| Compound | Symmetry | Theory | Calculated electronic band gap [eV] |
|---|---|---|---|
| InVI2F | P4/mmm | HSE06 | 0.9 |